According to PBE+D3, BiAsO4 (I-4, #82) has a CBM effective mass of 1.33 m_e.